Calculated properties

We ran r2SCAN on In3Ga (space group Cmmm) (remark: doubtful) and found that its ⟨v_F⟩ is 11.17 10⁵ m/s.

When Bi2Te2S (space group R-3m) (-0.8% biaxial strain in the (0001) plane) is calculated with CHGNet 0.3.0+D3(BJ) (machine-learned potential), the strain-induced change in total energy is 0.320 meV atom⁻¹ and the average of the two in-plane principal stresses (tension taken as positive) is -0.211 GPa.

When Sr2TiSnO6 (space group P4/mmm, no. 123) is calculated with BLYP (remark: doubtful: it includes the strain energy of another functional's geometry), the enthalpy of formation is -2.72 eV atom⁻¹.

When CaFe4O8 (space group R-3m) is calculated with PBE, the cell volume per atom is 11.8 A^3/atom.